Calculated properties

PBEsol predicts that Na<sub>3</sub>Cl<sub>2</sub>Br (#12) has a calculated band gap of 4.42 eV. PBEsol predicts that the (001) surface plane of TaP<sub>4</sub> (#15) (film thickness 8.3 Å) has a density of states within about 0.2 eV of the Fermi level of 0.438 states/eV per atom. PET-OMat-S (machine-learned potential) gives MnSb<sub>4</sub> (#12) a shear modulus (Hill average) of 30.55 GPa and a Young's modulus (Hill average) of 71.68 GPa. PBEsol predicts that a sheet of AlBN2 has an electron affinity of 1.97 eV. PBE+D3(BJ) predicts that S substituting for I in SbSeI (#62) (1 out of 8) has a net spin moment of the cell of 0.964 μB and a largest spin moment on one atom of 0.146 μB. PBE gives NiAs-type MnSb a net moment of 1.60 μB/atom. When it is measured, the saturation moment per atom is 1.75 μB. PBE predicts that TiTaC<sub>2</sub> (#25) (remark: doubtful) has a density of states within about 0.4 eV of the Fermi level of 0.699 states/eV per atom. SCAN gives Sr<sub>2</sub>TiTaO<sub>6</sub> (#123) a density of states within about 0.4 eV of the Fermi level of 0.210 states/eV per atom.